Simulation summary

bare Cu(111), one impact of a neutral 25 eV F atom, incident along the normal, on a line that passes 0.71 Å from Cu at the top and 1.90 Å from Cu at the top, slab at 0 K; PBEsol molecular dynamics (remark: not checked against measurements; one trajectory, not a mean); exit energy of the reflected F 6.31 eV; E_f/Ei of the scattered F 25.2 %